r2SCAN+D3(BJ) run on AgBSe₂, gallium substituting for boron in a sheet, site fraction 1/8 (remark: doubtful: it includes the strain energy of another functional's geometry) finished: substitution energy = -0.9 eV